rev-vdW-DF2 run on hydroxylated m-HfO₂(1̄11) with 2.3 μ1-OH and 2.3 bridging OH per nm², ordered monolayer of the silanetriol C4H12O3Si (O-H* + R-Si(OH)3 → O-Si(OH)2R* + H2O, R = butyl), molecular coverage 4.58 nm⁻², 2 per periodic cell (remark: this kind of calculation missed its lab check; such tilts were far too large; the silanes aren't cross-linked) finished: average tail tilt angle from the surface normal = 17.5 deg
rev-vdW-DF2 run on bare AlN(10-10), ordered monolayer of the sulfonic acid C6H6O3S (R-SO3H → RSO3* + H*, R = phenyl, H* on a surface anion), 4.32 molecules per nm², 2 per cell (remark: this kind of calculation missed its lab check; such tilts were far too large) finished: average tail tilt angle from the surface normal = 21 deg
rev-vdW-DF2 run on bare β-Ga2O3(010), ordered monolayer of the amine C8H19N (R-NH2 → RNH2*, R = octyl), 4.37 molecules per nm², 3 per cell (remark: this kind of calculation missed its lab check; such tilts were far too large; includes a rearrangement of the surface) finished: average tail tilt angle from the surface normal = 37.3 deg
rev-vdW-DF2 run on (111) face of bare platinum, ordered monolayer of the carboxylic acid C12H22O2 (R-COOH → RCOO* + ½ H2, R = undec-10-enyl), molecular coverage 4.28 nm⁻², 2 per periodic cell (remark: this kind of calculation missed its lab check; such tilts were far too large) finished: average tail tilt angle from the surface normal = 42.5 deg